Computed values

compound; space group; system; method; remark; enthalpy of formation [eV per atom]
MgScZr₂; Pmm2; -; DFT (PBEsol); -; 0.0
ScIn₂AlN₄; I4̄; -; MS0; doubtful: it includes the strain energy of another functional's geometry; -0.8
RuPS; P21/c; -; DFT (r2SCAN); doubtful: it includes the strain energy of another functional's geometry; -0.7
HfZr₂TiN₄; P6̄m2; -; optB88-vdW; doubtful: it includes the strain energy of another functional's geometry; -2.0
IrRu₃O₈; Immm; -; MACE-MPA-0 (machine-learned potential); -; -1.1
Pd₃Ge₄; R3̄m; -; DFT (PBEsol); -; -0.3
Nb6IrAu; Pm-3; -; hybrid DFT (HSE06); -; -0.3
Li₂CdSiSe₄; I4̄2m; -; hybrid DFT (HSE06); -; -0.9
Ca₂SF₂; P3̄m1; -; r2SCAN+D3(BJ); -; -3.6
HgZn2S3; Cmc21; -; PET-OMAD-S (machine-learned potential); -; -0.6
Mg₂Hf₂Pt₄SbAs₃; C2; -; optB88-vdW; doubtful: it includes the strain energy of another functional's geometry; -0.7
Sr4Pd3Au5Sn2Ge6; Fmm2; -; PET-OMAD-S (machine-learned potential); -; -0.6
Pt₄CoNi₃Ga₄; P1̄; -; PET-OMat-S (machine-learned potential); -; -0.4
Fr₂RbNbTe₄; I4̄2m; -; BEEF-vdW; doubtful: it includes the strain energy of another functional's geometry; -0.8
Al₅N₃As₂; C2; -; r2SCAN+D3(BJ); doubtful: it includes the strain energy of another functional's geometry; -1.0
Y₅CuGa₄; P4/mmm; -; PET-OMAD-S (machine-learned potential); -; -0.6
Pt₇Ag₂; P3̄1m; -; rev-vdW-DF2; doubtful: it includes the strain energy of another functional's geometry; 0.0
Te2AsPS; C2/m; -; PET-OMAD-S+D3(BJ) (machine-learned potential); -; 0.0
MgHg4Se5; I-4m2; -; BEEF-vdW; doubtful: it includes the strain energy of another functional's geometry; -0.3
TiMnFeCo; F-43m; -; DFT (PBEsol); -; -0.2
RbCrSe₂; P3̄m1; -; DFT (PBEsol); -; -0.8
Cd₅ZnS₂Se₄; P31m; -; DFT (PBEsol); -; -0.6
SnSSe; C2/c; isolated sheet, 1-layer slab; r2SCAN+D3(BJ); -; -0.4
Cs5AuAs2; R-3m; -; DFT (r2SCAN); -; -0.5
WTiO4; P21212; -; DFT (r2SCAN); -; -2.6
Nb₂Ni₇; C2/m; -; MACE-MPA-0 (machine-learned potential); -; -0.2
Fe3Pt2Ni; P4/mmm; -; DFT (r2SCAN); -; -0.2
Y₂IrNiAl; Imm2; -; vdW-DF2; doubtful: it includes the strain energy of another functional's geometry; -0.8
PdPt₅Ge₃; Amm2; -; DFT (PBEsol); -; -0.4
HfZrTi2O8; I-4; -; DFT (r2SCAN); doubtful: it includes the strain energy of another functional's geometry; -3.6
LaTaGe; P4/nmm; -; hybrid DFT (HSE06); doubtful: it includes the strain energy of another functional's geometry; -0.6
CsRb₂Ag₃P₂; R3̄m; -; DFT (r2SCAN); -; -0.4